First-principles data

Task: estimate the HSE result for a (010) slab of CaLa2MoO6 [P21/c] (top layer O, then O and LaO, from the bulk band edges).
Answer: electron affinity 2.2 eV

Q: What does r²SCAN give for a (001) slab of SrBi2B4O10 [P-1] (top layer O, then O and BiO)?
A: The surface energy per unit area is 0.7 J/m².

Q: What does HSE give for a (11-2) slab of LaGaTiO5 [C2/c] (top layer O, then O and O, from the bulk band edges)?
A: The electron affinity is 2.7 eV.

Task: estimate the HSE result for the (21-34) surface of TiTa3O6 [R-3] (ending in TiO2 (out of TiTa3O6) over TaO2 (out of TiTa3O6), TiTa2O4 (out of TiTa3O6), Ta3O4 (out of TiTa3O6) and TiTa3O6, from the bulk band edges).
Answer: electron affinity 2.9 eV

Task: estimate the r2SCAN with HSE06 band edges result for V_O in κ-Al2O3 (site 4a at 0.02 0.17 0.14).
Answer: zero-phonon line for electron capture in charge state +1 3.61 eV, Franck–Condon shift for electron capture at charge +1 2.40 eV, ⟨ħω⟩ (e⁻ capture, initial q = +1) 49 meV, S (Huang–Rhys, lower bound) for e⁻ capture at q = +1 49.1, classical electron capture barrier for charge state +1 0.15 eV and free-to-bound emission peak (radiative electron capture, initial q = +1) 1.21 eV

Q: What does HSE give for a (11-22) slab of SrCoRuO6 [P312] (top layer O, then 2 O, from the bulk band edges)?
A: The electron affinity is 6.0 eV.

Task: estimate the r2SCAN with HSE06 band edges result for Cl_S in Ag4P2S7 [C2/c] (site 8f at 0.0 0.37 0.6).
Answer: emission FWHM at room temperature for electron capture in charge state 0 0.54 eV

Task: estimate the r2SCAN with HSE06 band edges result for Al_Sn in Mg2SnGeN4 [Pmn21] (remark: further charges may be stable).
Answer: zero-phonon line for electron capture in charge state 0 1.76 eV, Franck–Condon shift for electron capture at charge 0 0.55 eV, ⟨ħω⟩ (e⁻ capture, initial q = 0) 62 meV, S (Huang–Rhys, lower bound) for e⁻ capture at q = 0 8.9, classical electron capture barrier for charge state 0 0.66 eV and free-to-bound emission peak (radiative electron capture, initial q = 0) 1.21 eV

Task: estimate the HSE result for In_Zn in ZnIn2TeSe3 [P1].
Answer: ε(+/0) − E_v 1.64 eV and E_c − ε(+/0) 0.02 eV

Q: What does r²SCAN give for a (010) slab of La4Zr3O12 [P-1] (top layer O, then ZrO, from the bulk band edges)?
A: The electron affinity is 2.0 eV.

Task: estimate the r2SCAN+rVV10 with HSE06 band edges result for S_O in SnO [Pmn21] (in the growth that favours it most).
Answer: defect formation energy at mid-gap 0.51 eV

Q: What does r2SCAN+U give for SrFe3O(PO4)3 [P21/m]?
A: The heat of formation is -2.4 eV per atom.

Q: What does PBE0 give for Na on Zn's site next to interstitial H in wurtzite ZnO [P63mc] (remark: a level of Na_Zn may be missing)?
A: The pair binding energy for (Na_Zn–H_i) (q = 0) formed from Na_Zn (q = -1) + H_i (q = +1) (positive means attraction) is 0.99 eV.

Task: estimate the r2SCAN+rVV10 result for a (001) slab of C12H12CdI2N6 [P-1] (top layer I, then Cd, from the bulk band edges).
Answer: VBM depth below vacuum 6.7 eV

Q: What does r²SCAN give for a (100) slab of Sc8Ru2Ga [Imm2] (top layer Sc8Ru2Ga, then Sc8Ru2Ga)?
A: The Δz of surface Ru (positive away from the slab center) is -0.46 Å and the Δz of surface Ga (positive away from the slab center) is -0.18 Å.

Task: estimate the r²SCAN result for a randomly substituted solid solution of GaxAl1−xAs (x = 0.109) [F-43m].
Answer: heat of formation -0.6 eV per atom

Task: estimate the HSE result for a (10-14) slab of MgPdO3 [R3c] (top layer half a layer of O, then O and Pd, from the bulk band edges).
Answer: electron affinity 6.0 eV

Q: What does HSE give for Sc on Si's site next to interstitial H in 4H-SiC [P63mc]?
A: The pair binding energy for Fermi energy at the valence band edge (positive means attraction) is 1.36 eV, the pair binding energy for Fermi energy at mid-gap (positive means attraction) is 1.83 eV, the pair binding energy for Fermi energy at the conduction band edge (positive means attraction) is 0.15 eV and the pair binding energy for neutral defects (positive means attraction) is 3.70 eV.

Task: estimate the r²SCAN result for v_V (q = 0) in BaCuV2O7 [Pnma] (site 4c at 0.39 0.25 0.86, V-rich).
Answer: energy of formation 11.0 eV

Task: estimate the r2SCAN with HSE06 band edges result for H_i in Ca2CuZn2P3 [P63/mmc] (in the growth that favours it most).
Answer: defect formation energy at mid-gap 1.09 eV

Task: estimate the r²SCAN result for W_i diffusion in zinc-blende ZnTe (net charge 0, unpaired electrons: 4) (remark: The search reached its limit of time before it had tried every likely hop, so a lower path is likelier than usual).
Answer: 3D migration energy barrier E_m 0.79 eV

Task: estimate the r2SCAN+rVV10 with HSE06 band edges result for Sb on Sn's site in Ag2SnTeS2 [Imm2].
Answer: zero-phonon line for electron capture in charge state +1 0.51 eV, Franck–Condon shift for electron capture at charge +1 0.23 eV, ⟨ħω⟩ (e⁻ capture, initial q = +1) 24 meV, S (Huang–Rhys, lower bound) for e⁻ capture at q = +1 9.6, classical electron capture barrier for charge state +1 0.09 eV and free-to-bound emission peak (radiative electron capture, initial q = +1) 0.28 eV

Q: What does r2SCAN with HSE06 band edges give for V on Zn's site in α-Zn2V2O7 [C2/c] (in the growth that favours it most)?
A: The ΔE_f(q = +3) with the Fermi energy at the VBM is -5.39 eV, the ΔE_f(q = +2) with the Fermi energy at the VBM is -4.39 eV, the ΔE_f(q = +1) with the Fermi energy at the VBM is -2.34 eV and the ΔE_f(q = 0) with the Fermi energy at the VBM is 0.78 eV.

Q: What does r²SCAN give for a (10-11) slab of ThAu2 [P6/mmm] (top layer Au, then Th)?
A: The Δz of surface Au (positive away from the slab center) is -0.16 Å.

Task: estimate the r²SCAN result for a (101) slab of V2Si [Pnma] (top layer Si, then V).
Answer: work function 4.3 eV

Q: What does r²SCAN give for a (100) slab of Ca2TiO4 [Pnma] (top layer Ca, then 2 O)?
A: The surface energy per unit area is 0.9 J/m².

Task: estimate the r²SCAN result for a (001) slab of Y4PtS2 [Cmcm] (top layer half a layer of Y, then YPt).
Answer: work function 3.1 eV

Task: estimate the HSE result for Gd_Nb in GaNbO4 [C2/m] (remark: 4f levels left out).
Answer: ε(-/2-) − E_v 2.17 eV and E_c − ε(-/2-) 2.95 eV

Q: What does r²SCAN give for a dilute O solute on N's site in ScB9N [R-3m] (remark: with a chemical potential of -3.19 eV for the replaced atom)?
A: The ΔH_sol (elemental solute reference) is -3.29 eV.

Q: What does r²SCAN give for the (110) surface of Ba2HfSnO6 [Fm-3m] (ending in half a plane of O over Ba2HfSnO2, from the bulk band edges)?
A: The VBM depth below vacuum is 6.7 eV.

Task: estimate the r2SCAN+rVV10 with HSE06 band edges result for La_Sb in LaSbS2Br2 [P21/c] (site 4e at 0.23 0.05 0.96, in the growth that favours it most) (remark: further charges may be stable).
Answer: defect formation energy at mid-gap 0.34 eV

Q: What does r2SCAN+rVV10 give for V_P (q = 0) in AuPS4 [P-1] (P-rich) (remark: ends as S on P's site beside a vacancy of S)?
A: The E_f (unrelaxed) is 6.66 eV and the change in total magnetization is 1 μ_B.